DFT results

HSE06 predicts that HfZrN2O [I4mm] has an enthalpy of mixing ΔH_mix from the I4/mmm end members Zr2N2O and Hf2N2O of 1.352 meV per atom.